a-SiO₂ slab with 4.1 surface OH per nm², reaction O-H* + HfCl4 → O-HfCl3* + HCl at a full inhibitor layer of dichlorodimethylsilane (bound by SiMe2Cl2 + H* → SiC2H6Cl* + HCl; 2.8 per nm²), supercell area of 1.45 nm² by r2SCAN+rVV10 (remark: one patch of a glass that a learned potential made; the slab has a lower form) => d(H–Cl) of the reacting pair at the TS 1.41 Å, d(Hf–O) of the reacting pair at the TS 2.09 Å, d(O–H) of the reacting pair at the TS 1.45 Å, d(Hf–Cl) of the reacting pair at the TS 2.68 Å
a-Al₂O₃ slab with 7.2 surface OH per nm², reaction O-H* + MoOCl4 → O-MoOCl3* + HCl at a full inhibitor layer of bis(dimethylamino)dimethylsilane (bound by SiMe2(NMe2)2 + H* → SiC4H12N* + C2H7N; 1.8 per nm²), less one molecule per cell,, supercell area of 1.11 nm² by r2SCAN+rVV10 (remark: one patch of a glass that a learned potential made; the slab has a lower form) => d(H–Cl) of the reacting pair at the TS 1.55 Å, d(Mo–O) of the reacting pair at the TS 1.93 Å, d(O–H) of the reacting pair at the TS 1.21 Å, d(Mo–Cl) of the reacting pair at the TS 2.93 Å